First-principles data

Crystal	Symmetry	Theory	Mean distance from the Br site to its 12 nearest neighbours [Å]
Ta2Br	C2/m	DFT (r2SCAN)	3.075